At the r2SCAN+rVV10 level, CaMn2Sb2 (P-3m1) shows a Mn 3d orbital occupancy per atom of 5.4, a centroid of the occupied Mn 3d PDOS (E_VBM = 0) of -3.78 eV, a Sb 5s orbital occupancy per atom of 1.7, a centroid of the occupied Sb 5s PDOS (E_VBM = 0) of -9.76 eV, a Sb 5p orbital occupancy per atom of 4.6 and a centroid of the occupied Sb 5p PDOS (E_VBM = 0) of -2.78 eV. According to r²SCAN, RhSbTe (Pca21) has a Rh 4d orbital occupancy per atom of 8.4, a centroid of the occupied Rh 4d PDOS (E_VBM = 0) of -2.51 eV, a Sb 5s orbital occupancy per atom of 1.7, a centroid of the occupied Sb 5s PDOS (E_VBM = 0) of -9.18 eV, a Sb 5p orbital occupancy per atom of 3.1 and a centroid of the occupied Sb 5p PDOS (E_VBM = 0) of -3.10 eV.